compound & space group & method & result \\
\hline
CaB2O2(OH)4 & C2/c & r²SCAN & Ca root mean square displacement (1D RMSD) at 298 K 0.102 Å; H root mean square displacement (1D RMSD) at 298 K 0.157 Å; B root mean square displacement (1D RMSD) at 298 K 0.082 Å; O root mean square displacement (1D RMSD) at 298 K 0.098 Å \\
Sr3YCr2O8 & P1 & r2SCAN+U & Sr root mean square displacement (1D RMSD) at 298 K 0.073 Å; Y root mean square displacement (1D RMSD) at 298 K 0.072 Å; Cr root mean square displacement (1D RMSD) at 298 K 0.058 Å; O root mean square displacement (1D RMSD) at 298 K 0.084 Å \\
Li2BaSiSe4 & I-42m & r2SCAN+rVV10 & Li root mean square displacement (1D RMSD) at 298 K 0.158 Å; Ba root mean square displacement (1D RMSD) at 298 K 0.105 Å; Si root mean square displacement (1D RMSD) at 298 K 0.096 Å; Se root mean square displacement (1D RMSD) at 298 K 0.110 Å \\
Ba2P2O7 & Pnma & r²SCAN & Ba root mean square displacement (1D RMSD) at 298 K 0.091 Å; P root mean square displacement (1D RMSD) at 298 K 0.085 Å; O root mean square displacement (1D RMSD) at 298 K 0.112 Å \\
LaAuSn & P63mc & r²SCAN & La root mean square displacement (1D RMSD) at 298 K 0.098 Å; Au root mean square displacement (1D RMSD) at 298 K 0.141 Å; Sn root mean square displacement (1D RMSD) at 298 K 0.096 Å \\
Pt2Se3 & R-3m & r2SCAN+rVV10 & Pt root mean square displacement (1D RMSD) at 298 K 0.080 Å; Se root mean square displacement (1D RMSD) at 298 K 0.087 Å \\
CoCO3 & R-3c & r2SCAN+U & Co root mean square displacement (1D RMSD) at 298 K 0.071 Å; C root mean square displacement (1D RMSD) at 298 K 0.069 Å; O root mean square displacement (1D RMSD) at 298 K 0.080 Å \\
Cs2PdH4 & P42/mnm & r2SCAN+rVV10 & Cs root mean square displacement (1D RMSD) at 298 K 0.185 Å; Pd root mean square displacement (1D RMSD) at 298 K 0.163 Å; H root mean square displacement (1D RMSD) at 298 K 0.229 Å \\